Simulation summary

| formula | case | theory | remark | mean ICOHP for Cl-Zn pairs where the added Cl binds to 1 Zn [eV] | ICOBI bond index of the Cl–Zn bonds, averaged over added Cl with Zn coordination number 1 |
|---|---|---|---|---|---|
| hydroxylated wurtzite ZnO(0001), with 5.6 bridging OH per nm², after adsorbing 3.7 HCl per nm² | 1.08 nm² cell | r²SCAN+rVV10 | a rebuilt layer, which a real surface needn't reach; from a provisional projection; the polar slab has an unscreened field | -1.99 | 0.29 |